DFT results

formula; space group; system; method; result
BaY₂PdO₅; No. 127; hole carriers; HSE06+SOC; "thermopower at 600 K for a doping level of 1e+18 cm⁻³ 812 uV/K; thermopower at 600 K for a doping level of 1e+19 cm⁻³ 614 uV/K; thermopower at 600 K for a doping level of 1e+20 cm⁻³ 417 uV/K; thermopower at 600 K for a doping level of 1e+21 cm⁻³ 227 uV/K"
BaPdAs; No. 187; -; DFT (r2SCAN); room-temperature resistivity 31.0 μΩ-cm
CaSn₄Se₅; No. 71; -; HSE06+SOC; "thermopower S (undoped, T = 300 K) 105 uV/K; thermopower S (undoped, T = 600 K) 64 uV/K; thermopower S (undoped, T = 900 K) 51 uV/K"
Ba(OH)Cl; Pnma; -; DFT (r2SCAN); "F_vib(50 K) 100 meV/atom; F_vib(100 K) 96 meV/atom; F_vib(200 K) 79 meV/atom; F_vib(298 K) 54 meV/atom; F_vib(600 K) -59 meV/atom; F_vib(1000 K) -262 meV/atom"